Relaxed structures from a DFT study of N on Te's site at the Te core of the 30° Shockley partial in CdTe (F-43m)

They can include metastable forms and reference structures, such as a clean host or a free molecule. Learned potentials proposed many of the starting structures, and made any amorphous part.

The defect in the dipole's cell (Cd288NTe287, charge +1), relaxed in r2SCAN:
576
Lattice="24.8616 -22.7179 1.0841 23.4425 22.7179 -1.3517 0 0 18.5481" pbc="T T T"
Cd 33.17 11.873 -0.663
Te 30.513 10.885 -0.552
Cd 17.089 11.751 -0.551
Te 17.127 14.612 -0.551
Te 19.778 7.011 -0.488
Te 27.877 7.079 -0.457
Cd 30.533 8.058 -0.531
Te 22.467 10.817 -0.489
Cd 25.143 11.783 -0.488
Te 25.178 14.624 -0.463
Cd 19.82 15.547 -0.472
Cd 27.855 15.598 -0.502
Cd 27.948 4.249 -0.362
Cd 22.459 7.971 -0.449
Te 19.89 18.399 -0.39
Te 27.916 18.432 -0.422
Cd 22.587 19.364 -0.372
Te 30.875 -0.516 -0.134
Cd 25.527 0.457 -0.148
Cd 33.487 0.51 -0.138
Te 20.381 -4.294 0.139
Cd 31.108 -3.357 0.105
Cd 23.04 -3.336 0.071
Te 36.626 -4.213 0.202
Cd 17.486 0.45 0.162
Te 17.772 -8.065 0.336
Cd 36.603 -7.1 0.32
Cd 15.011 -3.475 0.567
Cd 39.338 -3.388 0.607
Te 9.722 -8.025 0.742
Cd 12.379 -7.044 0.655
Te 12.323 -4.225 0.843
Te 47.61 -0.509 0.848
Cd 7.148 -3.3 0.868
Te 39.603 -0.508 0.912
Cd 44.962 0.458 0.914
Te 7.363 -0.475 1.006
Cd 4.707 0.48 1.1
Te 14.915 -0.655 1.335
Te 4.903 3.314 1.321
Cd 39.954 4.376 1.323
Cd 7.641 4.177 1.391
Te 7.663 7.045 1.447
Te 39.923 7.18 1.409
Cd 12.111 0.352 1.501
Te 12.923 3.152 1.523
Cd 10.349 7.986 1.55
Cd 37.24 0.754 1.564
Te 37.251 3.51 1.634
Cd 34.527 8.121 1.627
Te 34.518 10.932 1.644
Cd 13.066 11.78 1.637
Te 15.71 6.933 1.729
Cd 15.646 4.044 1.793
Te 31.89 7.108 1.783
Cd 18.385 7.918 1.819
Te 18.425 10.783 1.769
Te 26.51 10.866 1.827
Cd 21.105 11.744 1.825
Cd 29.179 11.852 1.772
Te 21.152 14.596 1.844
Te 29.214 14.684 1.805
Te 21.25 3.282 1.929
Cd 31.929 4.287 1.865
Te 23.85 7.071 1.873
Cd 26.522 8.03 1.858
Cd 23.835 15.563 1.856
Te 23.905 18.406 1.938
Cd 26.592 19.382 1.904
Te 29.302 3.284 1.963
Cd 23.922 4.237 1.964
Te 26.868 -0.501 2.191
Te 34.872 -0.506 2.194
Cd 21.627 0.481 2.195
Cd 29.519 0.459 2.17
Te 19.008 -0.564 2.307
Cd 24.413 -18.459 2.439
Te 24.393 -4.274 2.397
Te 32.498 -4.271 2.441
Cd 27.063 -3.335 2.378
Te 21.724 -19.43 2.513
Te 24.475 -15.621 2.53
Cd 27.164 -14.674 2.499
Te 27.18 -11.829 2.528
Cd 29.869 -10.904 2.54
Te 29.856 -8.052 2.498
Cd 24.465 -7.111 2.494
Cd 32.541 -7.135 2.549
Cd 19.084 -3.4 2.49
Cd 35.19 -3.377 2.485
Cd 19.175 -14.632 2.623
Te 35.239 -11.866 2.615
Cd 21.826 -10.882 2.578
Te 21.79 -8.05 2.563
Te 19.143 -11.812 2.671
Te 37.947 -8.062 2.653
Cd 16.454 -7.293 2.719
Te 16.492 -4.481 2.723
Cd 40.646 -7.165 2.849
Cd 13.754 -10.867 2.856
Te 13.739 -8.051 2.922
Te 40.704 -4.296 2.924
Cd 43.421 -3.374 3.014
Cd 8.437 -7.003 3.069
Cd 11.052 -2.713 3.062
Te 8.524 -4.18 3.159
N 11.051 -0.53 3.162
Te 43.607 -0.523 3.224
Cd 40.995 0.509 3.239
Cd 9.009 0.248 3.269
Te 3.301 -0.495 3.37
Cd 0.651 0.468 3.439
Te 41.186 3.315 3.626
Te 9.009 3.171 3.661
Cd 38.581 8.116 3.744
Cd 11.69 4.196 3.885
Te 11.695 7.045 3.877
Te 35.896 7.209 3.935
Cd 35.854 4.412 3.967
Cd 14.392 7.938 4.041
Te 14.408 10.81 3.963
Cd 33.175 11.885 3.969
Te 14.954 -0.647 4.135
Te 17.172 3.221 4.122
Te 19.793 7.037 4.143
Cd 30.537 8.063 4.104
Te 22.47 10.829 4.146
Te 30.519 10.889 4.082
Cd 17.09 11.748 4.081
Cd 25.147 11.788 4.145
Te 17.128 14.61 4.083
Cd 27.851 15.599 4.125
Te 33.282 3.316 4.192
Cd 19.846 4.195 4.232
Te 27.881 7.084 4.177
Cd 22.472 7.986 4.187
Te 25.174 14.627 4.17
Cd 19.82 15.545 4.162
Te 19.889 18.397 4.245
Te 27.905 18.43 4.212
Te 25.296 3.289 4.293
Cd 27.95 4.253 4.272
Cd 22.586 19.363 4.263
Te 22.898 -0.497 4.543
Te 30.874 -0.513 4.506
Cd 17.6 0.441 4.544
Cd 25.547 0.466 4.514
Cd 33.487 0.51 4.501
Cd 28.426 -18.463 4.725
Te 28.426 -4.274 4.71
Cd 31.104 -3.352 4.745
Cd 23.063 -3.329 4.723
Te 25.726 -19.416 4.752
Cd 20.435 -18.447 4.84
Te 28.495 -15.617 4.813
Cd 31.2 -14.701 4.845
Cd 25.836 -10.888 4.846
Te 25.81 -8.046 4.819
Cd 28.491 -7.12 4.809
Te 20.411 -4.294 4.827
Te 36.625 -4.217 4.84
Te 20.469 -15.617 4.937
Cd 23.154 -14.665 4.855
Te 23.154 -11.829 4.896
Te 31.216 -11.845 4.86
Cd 33.91 -10.924 4.938
Te 33.915 -8.054 4.876
Cd 20.454 -7.123 4.896
Cd 15.057 -3.452 4.937
Cd 17.813 -10.923 5.025
Cd 36.6 -7.105 4.956
Te 17.801 -8.106 5.056
Cd 11.89 0.008 5.063
Te 15.112 -11.788 5.163
Cd 12.386 -6.992 5.211
Te 12.342 -4.168 5.226
Cd 39.337 -3.39 5.244
Te 9.739 -8.014 5.368
Cd 7.133 -3.288 5.469
Te 7.321 -0.467 5.515
Te 47.611 -0.51 5.485
Te 39.602 -0.509 5.553
Cd 44.963 0.459 5.554
Cd 4.676 0.484 5.67
Te 4.908 3.312 5.946
Cd 7.654 4.169 5.95
Cd 39.952 4.373 5.962
Te 39.923 7.177 6.049
Te 13.041 2.965 6.055
Te 7.673 7.039 6.063
Cd 37.238 0.751 6.205
Cd 10.376 7.945 6.224
Te 37.25 3.508 6.274
Cd 34.533 8.137 6.262
Te 34.529 10.95 6.276
Cd 13.064 11.775 6.27
Cd 15.653 4.041 6.401
Te 15.733 6.937 6.357
Te 31.896 7.117 6.419
Te 18.431 10.793 6.404
Cd 29.168 11.823 6.408
Te 29.179 14.651 6.439
Cd 31.932 4.295 6.502
Te 23.851 7.064 6.507
Cd 18.398 7.93 6.457
Cd 26.519 8.019 6.495
Te 26.499 10.853 6.462
Cd 21.111 11.753 6.463
Te 21.155 14.605 6.481
Cd 23.839 15.569 6.492
Cd 26.594 19.394 6.537
Te 21.251 3.285 6.565
Te 29.305 3.29 6.6
Cd 23.922 4.226 6.601
Te 23.908 18.412 6.575
Te 26.882 -0.499 6.845
Te 34.869 -0.506 6.834
Cd 21.485 0.46 6.814
Cd 29.529 0.466 6.816
Te 18.835 -0.496 6.906
Cd 27.067 -3.334 7.025
Cd 24.408 -18.458 7.075
Cd 27.159 -14.671 7.129
Te 29.852 -8.047 7.135
Cd 24.466 -7.106 7.142
Te 24.397 -4.268 7.056
Te 32.496 -4.268 7.079
Cd 35.189 -3.377 7.122
Cd 18.999 -3.326 7.097
Te 21.72 -19.427 7.153
Te 24.47 -15.619 7.168
Te 27.175 -11.826 7.165
Cd 21.829 -10.876 7.225
Cd 29.864 -10.899 7.169
Te 21.794 -8.045 7.221
Cd 32.538 -7.131 7.18
Cd 19.179 -14.646 7.275
Te 35.246 -11.897 7.26
Te 19.155 -11.828 7.342
Te 37.948 -8.067 7.288
Cd 16.409 -7.099 7.329
Te 16.358 -4.284 7.3
Cd 13.755 -10.803 7.476
Te 13.721 -7.982 7.52
Cd 40.646 -7.167 7.483
Te 40.706 -4.298 7.56
Cd 11.099 -3.214 7.633
Cd 8.401 -7.076 7.699
Cd 43.423 -3.375 7.65
Te 11.333 -0.437 7.718
Te 8.443 -4.262 7.777
Te 43.609 -0.524 7.863
Cd 8.681 0.394 7.855
Cd 40.998 0.512 7.879
Te 3.324 -0.483 7.992
Cd 0.667 0.463 8.072
Te 8.959 3.245 8.293
Te 41.186 3.319 8.266
Cd 11.749 3.954 8.361
Cd 38.58 8.137 8.373
Te 11.721 6.89 8.504
Cd 35.853 4.419 8.604
Te 35.897 7.217 8.571
Cd 14.369 7.924 8.647
Te 14.403 10.799 8.595
Cd 33.174 11.869 8.607
Te 17.183 3.23 8.749
Cd 30.536 8.054 8.742
Te 30.516 10.88 8.721
Cd 17.085 11.747 8.713
Te 17.127 14.61 8.719
Te 33.282 3.319 8.83
Te 19.81 7.049 8.778
Te 27.88 7.079 8.815
Cd 22.485 7.994 8.821
Te 22.477 10.837 8.782
Cd 25.153 11.794 8.782
Te 25.176 14.633 8.808
Cd 19.82 15.549 8.798
Cd 27.851 15.605 8.763
Te 27.908 18.439 8.848
Te 14.858 -0.566 8.934
Te 25.292 3.287 8.933
Cd 19.838 4.202 8.862
Cd 27.947 4.248 8.911
Te 19.892 18.401 8.883
Cd 22.591 19.365 8.901
Te 22.846 -0.487 9.149
Cd 25.504 0.459 9.139
Cd 33.486 0.513 9.143
Te 30.872 -0.511 9.154
Cd 28.425 -18.462 9.343
Cd 17.423 0.4 9.258
Te 25.728 -19.419 9.382
Te 28.493 -15.617 9.44
Cd 31.192 -14.696 9.443
Te 20.348 -4.254 9.436
Te 28.426 -4.272 9.358
Cd 31.104 -3.351 9.386
Cd 23.013 -3.318 9.354
Cd 20.435 -18.445 9.484
Cd 23.155 -14.661 9.496
Te 23.155 -11.825 9.544
Te 31.218 -11.838 9.483
Cd 25.837 -10.885 9.487
Te 25.81 -8.043 9.466
Te 33.918 -8.043 9.506
Cd 20.424 -7.084 9.526
Cd 28.491 -7.118 9.451
Te 36.628 -4.215 9.475
Te 20.471 -15.615 9.591
Cd 17.795 -10.859 9.649
Cd 33.908 -10.908 9.555
Cd 36.605 -7.103 9.591
Te 17.756 -8.036 9.65
Cd 15.04 -3.237 9.659
Te 15.104 -11.764 9.781
Cd 12.399 -7.045 9.877
Cd 39.34 -3.389 9.88
Te 9.736 -8.033 10.004
Te 12.381 -4.238 9.96
Cd 7.145 -3.299 10.108
Te 47.627 -0.508 10.124
Te 7.3 -0.465 10.208
Te 39.604 -0.508 10.19
Cd 44.974 0.453 10.189
Cd 4.651 0.485 10.325
Te 4.89 3.319 10.579
Cd 7.603 4.255 10.563
Cd 39.954 4.392 10.598
Te 7.661 7.102 10.69
Te 39.919 7.198 10.683
Cd 37.245 0.762 10.842
Te 13.119 3.187 10.82
Cd 10.38 7.964 10.763
Te 37.253 3.518 10.91
Cd 34.529 8.127 10.901
Te 34.525 10.939 10.917
Cd 13.072 11.779 10.901
Cd 15.775 4.175 11.017
Te 15.761 7.035 10.992
Te 18.445 10.831 11.042
Cd 29.171 11.827 11.044
Cd 31.925 4.287 11.141
Te 23.855 7.072 11.147
Te 31.892 7.109 11.059
Cd 18.44 7.977 11.085
Cd 26.525 8.023 11.133
Te 26.503 10.858 11.1
Cd 21.128 11.773 11.099
Te 21.162 14.621 11.118
Te 29.181 14.657 11.077
Cd 23.846 15.579 11.131
Cd 13.599 0.345 11.226
Te 21.254 3.296 11.201
Te 29.296 3.285 11.241
Cd 23.922 4.235 11.238
Te 23.916 18.421 11.215
Cd 26.602 19.399 11.179
Te 26.842 -0.498 11.481
Te 34.879 -0.502 11.47
Cd 21.512 0.473 11.463
Cd 29.497 0.458 11.452
Te 18.868 -0.481 11.557
Cd 24.414 -18.462 11.707
Te 24.365 -4.258 11.685
Te 32.503 -4.268 11.715
Cd 27.041 -3.332 11.66
Te 21.728 -19.435 11.787
Te 24.481 -15.624 11.801
Cd 27.168 -14.674 11.764
Te 27.185 -11.83 11.798
Cd 29.873 -10.903 11.8
Te 29.86 -8.051 11.768
Cd 24.447 -7.096 11.777
Cd 32.545 -7.13 11.817
Cd 35.194 -3.374 11.758
Cd 19.002 -3.305 11.758
Cd 19.168 -14.603 11.91
Te 35.251 -11.882 11.871
Cd 21.815 -10.856 11.859
Te 37.953 -8.063 11.924
Te 21.768 -8.023 11.85
Te 16.362 -4.283 11.944
Te 19.13 -11.78 11.973
Cd 16.412 -7.101 11.977
Cd 13.76 -10.841 12.121
Cd 40.651 -7.164 12.12
Te 13.737 -8.024 12.178
Te 40.709 -4.295 12.197
Cd 8.408 -7.085 12.33
Cd 43.426 -3.373 12.288
Cd 11.101 -3.268 12.319
Te 8.438 -4.262 12.423
Te 43.615 -0.522 12.5
Cd 41.003 0.514 12.511
Cd 8.579 0.554 12.526
Te 11.201 -0.453 12.591
Te 3.332 -0.478 12.66
Cd 0.67 0.462 12.72
Te 41.189 3.321 12.895
Te 8.939 3.356 12.908
Cd 11.691 4.215 13.032
Cd 38.583 8.141 13.018
Te 11.699 7.068 13.128
Cd 35.854 4.422 13.242
Te 35.899 7.22 13.211
Te 14.412 10.83 13.24
Cd 33.172 11.864 13.246
Cd 14.399 7.96 13.303
Te 17.209 3.288 13.396
Te 19.815 7.071 13.42
Cd 30.531 8.051 13.381
Te 22.481 10.846 13.422
Te 30.514 10.878 13.358
Cd 17.097 11.762 13.358
Cd 25.158 11.8 13.421
Te 17.133 14.622 13.36
Te 25.181 14.639 13.447
Cd 19.827 15.554 13.44
Cd 27.857 15.611 13.404
Te 33.284 3.32 13.466
Cd 19.881 4.232 13.507
Te 27.875 7.075 13.456
Cd 22.494 8.005 13.462
Te 19.896 18.405 13.522
Te 27.918 18.446 13.49
Cd 22.594 19.368 13.541
Te 25.279 3.284 13.576
Cd 27.937 4.243 13.552
Te 14.925 -0.492 13.753
Te 22.809 -0.482 13.829
Te 30.873 -0.513 13.776
Cd 25.476 0.455 13.791
Cd 33.486 0.513 13.772
Cd 17.538 0.497 13.873
Te 25.725 -19.418 14.022
Cd 28.418 -18.458 13.984
Te 28.426 -4.278 13.978
Cd 31.103 -3.353 14.016
Cd 23.005 -3.313 13.999
Cd 20.44 -18.446 14.112
Te 28.498 -15.614 14.081
Cd 23.161 -14.665 14.125
Cd 31.193 -14.679 14.098
Te 31.22 -11.827 14.126
Cd 25.843 -10.89 14.116
Te 25.813 -8.049 14.085
Te 33.922 -8.049 14.141
Cd 28.495 -7.125 14.081
Te 20.333 -4.244 14.098
Te 36.63 -4.215 14.112
Te 20.475 -15.616 14.205
Te 23.16 -11.829 14.16
Cd 33.917 -10.919 14.184
Cd 20.414 -7.078 14.171
Cd 36.607 -7.103 14.227
Cd 15.002 -3.267 14.236
Cd 17.784 -10.819 14.299
Te 17.733 -7.99 14.328
Te 15.106 -11.759 14.439
Cd 12.408 -7.097 14.523
Cd 39.341 -3.388 14.516
Te 9.732 -8.036 14.644
Te 12.387 -4.278 14.627
Cd 7.154 -3.289 14.758
Te 39.604 -0.507 14.821
Te 47.628 -0.505 14.769
Cd 44.976 0.458 14.828
Te 7.331 -0.453 14.887
Cd 4.669 0.482 15.001
Cd 12.549 0.459 14.998
Te 4.882 3.319 15.22
Cd 7.586 4.257 15.234
Cd 39.954 4.377 15.231
Te 7.655 7.104 15.345
Te 39.924 7.182 15.316
Te 12.985 3.265 15.404
Cd 37.239 0.754 15.473
Te 37.252 3.51 15.544
Cd 10.359 7.997 15.45
Cd 34.533 8.139 15.539
Cd 13.07 11.789 15.548
Cd 15.711 4.1 15.647
Te 15.734 6.978 15.642
Te 34.531 10.952 15.559
Te 31.896 7.116 15.696
Cd 18.411 7.947 15.729
Te 18.436 10.807 15.684
Te 26.498 10.852 15.739
Cd 21.118 11.759 15.739
Cd 29.167 11.825 15.681
Te 29.184 14.655 15.715
Cd 31.929 4.294 15.777
Te 23.843 7.057 15.789
Cd 26.513 8.016 15.772
Te 21.161 14.61 15.758
Cd 23.845 15.573 15.772
Cd 26.603 19.397 15.821
Te 21.23 3.276 15.857
Te 29.302 3.287 15.875
Cd 23.907 4.218 15.886
Te 23.916 18.416 15.853
Te 26.873 -0.505 16.096
Te 34.872 -0.506 16.102
Cd 21.415 0.449 16.137
Cd 29.521 0.462 16.081
Te 24.388 -4.273 16.303
Te 32.5 -4.272 16.347
Cd 27.06 -3.34 16.288
Te 18.733 -0.477 16.287
Te 21.727 -19.429 16.423
Cd 24.417 -18.46 16.35
Te 24.48 -15.622 16.438
Cd 27.169 -14.675 16.405
Te 27.184 -11.83 16.435
Cd 29.874 -10.906 16.449
Te 29.858 -8.053 16.406
Cd 24.465 -7.11 16.403
Cd 32.543 -7.135 16.449
Cd 35.191 -3.377 16.393
Cd 18.978 -3.308 16.415
Cd 19.177 -14.634 16.531
Te 35.244 -11.856 16.524
Cd 21.832 -10.877 16.484
Te 21.79 -8.046 16.463
Te 19.151 -11.813 16.575
Te 37.951 -8.055 16.565
Cd 16.375 -6.996 16.643
Te 16.282 -4.152 16.651
Cd 13.765 -10.815 16.776
Cd 40.65 -7.16 16.76
Te 40.707 -4.292 16.835
Te 13.728 -7.991 16.861
Cd 43.424 -3.372 16.925
Cd 8.408 -7.076 16.971
Cd 11.143 -3.317 17.002
Te 8.454 -4.254 17.068
Te 43.608 -0.521 17.132
Cd 40.996 0.512 17.147
Cd 8.681 0.454 17.223
Te 3.339 -0.482 17.319
Te 11.351 -0.497 17.36
Cd 0.678 0.464 17.364
Te 41.188 3.318 17.534
Te 8.915 3.292 17.552
Cd 38.583 8.118 17.65
Cd 11.632 4.171 17.738
Te 11.686 7.034 17.781
Te 35.897 7.211 17.845
Cd 35.853 4.414 17.876
Cd 14.381 7.942 17.949
Te 14.405 10.812 17.878
Te 17.103 3.188 18.056
Te 33.282 3.316 18.101
Cd 19.798 4.162 18.149
Te 25.293 3.283 18.209
Te 22.873 -0.505 18.407
Cd 28.43 -18.462 18.64
Te 28.429 -4.278 18.617
Te 25.731 -19.417 18.664
Te 28.494 -15.617 18.725
Te 25.815 -8.05 18.724
Cd 28.496 -7.124 18.72
Cd 20.437 -18.447 18.75
Te 20.474 -15.617 18.844
Cd 23.159 -14.667 18.762
Cd 31.195 -14.699 18.768
Te 23.159 -11.831 18.801
Te 31.217 -11.842 18.774
Cd 25.842 -10.892 18.755
Cd 33.905 -10.904 18.837
Te 33.915 -8.04 18.783
Cd 20.444 -7.126 18.79
Cd 17.802 -10.888 18.896
Te 15.113 -11.785 19.069
